ScFeCa3Si3O12 (Ia-3) by r2SCAN+U (on a learned potential's structures, which DFT didn't relax again where its forces were small, with any size correction from that potential's own relaxations) → E_m (H_i, 3D) 0.7 eV
PrNbO4 (C2/c) by r2SCAN (on a learned potential's structures, which DFT didn't relax again where its forces were small, with any size correction from that potential's own relaxations) → E_m (H_i, 3D) 0.76 eV
NaTa(BO3)2 (R-3), ion: H, by: interstitial, directions: 3 by r2SCAN (on a learned potential's structures, which DFT didn't relax again where its forces were small, with any size correction from that potential's own relaxations) (remark: here with no correction for the supercell's size) → E_m (H_i, 3D) 1.01 eV
Sr2GeVO6 (I4/mmm), ion: H, by: interstitial, directions: 3 by r2SCAN+U (on a learned potential's structures, which DFT didn't relax again where its forces were small, with any size correction from that potential's own relaxations) → E_m (H_i, 3D) 0.48 eV
ordered Mg0.25Zn0.75O (P-43m), ion: H, by: interstitial, directions: 3 by r2SCAN (on a learned potential's structures, which DFT didn't relax again where its forces were small, with any size correction from that potential's own relaxations) → E_m (H_i, 3D) 0.71 eV
La2SrO4 (I-42d) by r2SCAN (on a learned potential's structures, which DFT didn't relax again where its forces were small, with any size correction from that potential's own relaxations) → E_m (H_i, 3D) 0.5 eV
Sr3AcMnFeTi2O12 (I41/amd), ion: H, by: interstitial, directions: 3 by r2SCAN (on a learned potential's structures, which DFT didn't relax again where its forces were small, with any size correction from that potential's own relaxations) → E_m (H_i, 3D) 0.3 eV
Mg9Zn8Mn8O25 (I4/mmm), ion: H, by: interstitial, directions: 3 by r2SCAN (on a learned potential's structures, which DFT didn't relax again where its forces were small, with any size correction from that potential's own relaxations) → E_m (H_i, 3D) 0.57 eV